Ba3LaSi4 (space group Pmm2)
functional: r2SCAN
bulk modulus B_0: 38 GPa